Calculated properties

ωB97M-V//ωB97X-D3(BJ) gives gaseous V(CF3)Cl3⁻ (anion of: trichloro(trifluoromethyl)vanadium) a 2S+1 (ground state) of 3. HSE06 on r²SCAN+rVV10 geometries gives a free-standing (010) film of 8 cation layers cut from polar orthorhombic (Pca21) Hf0.5Zr0.5O2 (polar axis c, Hf and Zr in alternate planes, in-plane lattice relaxed, with areas as cut, bare) (remark: not checked against measurements) a γ_surf (mean of both faces) of 1.81 J/m^2, an E − E(bulk monoclinic P21/c) of 442.3 meV per cation, an energy of the parent bulk crystal relative to the bulk monoclinic (P21/c) phase of 66.5 meV per cation and an abs(E_vac(top face) − E_vac(bottom face)) of 0.00 eV. r²SCAN+rVV10 predicts that the reaction Si3H8(g) → SiH(SiH3)2* + H* (dissociative adsorption) at the two atoms of one dimer (bare Si and bare Si) on otherwise H-covered Si(001)-2×1 (2.36 nm² cell) (remark: not checked against measurements) has an adsorption energy prior to reaction, negative for binding of -0.60 eV and an energy change on going from the separated reactants to the product of -2.69 eV. RPBE + defect scattering theory predicts that off-center F on the Mo site in Mo₃Si (space group Pm3̄n) (remark: not checked against measurements) has a dilute-limit defect resistivity per at.% of 22.8 μΩ cm per at.%.